We ran HSE06 on C substituting for N complexed with Li substituting for Al in AlN (charge -2, spin 1/2, about C3v symmetry, nucleus: Al with 4 N at 1.90 to 1.94 Å, 2.8 Å from the atom with the most spin) and found that its ²⁷Al quadrupolar coupling constant is 5.28 MHz, its asymmetry parameter η is 0.00, its net unpaired spin inside the atomic Voronoi polyhedron is 0.012 electrons, its s-orbital spin population in the atom's PAW sphere is -0.001 electrons, its p-projected spin magnetization within the atom's PAW sphere is -0.001 electrons and its d contribution to the site's PAW-sphere spin magnetisation is 0.002 electrons.
When the Ru interstitial in corundum (Al2O3) (charge -1, spin 1/2, about C1 symmetry, nucleus: Al with 4 O at 1.78 to 2.00 Å and 1 Ru at 2.28 Å, 2.28 Å from the atom with the most spin) is calculated with DD-PBE0 on HSE06 geometries (remark: this charge is never the stable one), the ²⁷Al quadrupolar coupling constant is -10.4 MHz and the net unpaired spin inside the atomic Voronoi polyhedron is -0.011 electrons.